DFT results

- PH3 on an otherwise clean Au(111) surface, molecular adsorbate, areal density 0.86 nm⁻²: r2SCAN+rVV10 (remark: the real surface's reconstruction is left out) shortest bond from adsorbate P to surface Au 2.35 Å, largest change in P-H bond length on adsorption -0.011 Å